DFT results

Calculations on cadmium substituting for zinc (site 2 of 3) in HgZn3Se2Te2 in R3m, no. 160 (1 in every 12 substituted) with DFT-HSE06 yield a computed maximum bandgap in the neighbourhood of the Fermi energy of 0.492 eV and a computed energy gap between occupied and unoccupied states of 0.492 eV.
Calculations on a (1 0 1)-oriented surface of Nb4W5Mo in P4/mmm, no. 123 (12.5 Å thick film) with AM05 yield an electronic density of states near the Fermi level (within about 0.2 eV) of 0.829 states/eV per atom.
Calculations on cerium substituting for thorium in Rb2CaThSe4 in P2/m, no. 10 (1 in every 4 substituted) with DFT-PBEsol yield a lattice parameter a of 7.386 Å, a b of 4.330 Å, a c-axis length of 8.221 Å, a mean distance between the dopant and its 6 nearest neighbours of 2.862 Å and a change in average atomic volume of -0.498 %.
Calculations on cadmium substituting for aluminum (5-fold site) in BaAl4 in I4/mmm, no. 139 ((001)-oriented, in-plane biaxial strain of -1.5%, 1 of 20 sites doped) with r²SCAN+D4 (remark: doubtful: it includes the strain energy of another functional's geometry) yield an energy of substitution of -0.05 eV.
With DFT (LDA), we obtain for the (10-10) surface of Ga2AlAs3 in P31m (18.0 Å film) a computed Eg^dir of 0.956 eV.
Calculations on neutral antisite platinum on the iron sublattice in HfFe4Pt in F-43m, no. 216 (24-atom supercell) with MS-B86bl yield an electronic density of states near the Fermi level (within about 0.4 eV) of 0.766 states/eV per atom, a spin polarisation near the Fermi level of -35.84 %, a net magnetic moment of the simulation cell (spin only) of 35.65 Bohr magnetons and a largest atomic spin magnetic moment of 2.488 Bohr magnetons.
Calculations on a (1 1 0)-oriented surface of Sr2AgZn in P4/mmm, no. 123 (8.2 Å thick film) with DFT-r2SCAN yield a work function of 2.73 eV.
With HSE03, we obtain for a (1 1 0)-oriented surface of In3Se4 in C2/m, no. 12 (7.6 Å thick film) an electronic density of states near the Fermi level (within about 0.2 eV) of 0.282 states/eV per atom.
Calculations on Cr substituting for Sn in rock-salt SnSe in Fm-3m (1 in 16) with DFT-PBEsol yield an energy of substitution of 1.23 eV.
Calculations on calcium substituting for sodium in Fr2NaAlCl6 in Fm-3m, no. 225 (1 in every 4 substituted) with DFT-r2SCAN yield an energy of substitution of 0.73 eV.
With DFT-r2SCAN, we obtain for FeOs3In12 in Amm2, no. 38 a photon energy at which the absorption coefficient reaches 10 μm⁻¹ of 1.031 eV, a reflectivity R(λ = 589 nm) of 46.33 %, a refractive index at a wavelength of 589 nm of 4.729, an extinction coefficient k at 589 nm of 1.557, a refractive index at a wavelength of 193 nm of 0.950 and an extinction coefficient k at 193 nm of 2.516.
Calculations on a (1 1 0)-oriented surface of SrAuBiSe3 in P21/m, no. 11 (10.8 Å thick film) with HISS yield a computed VBM–CBM gap of 1.18 eV.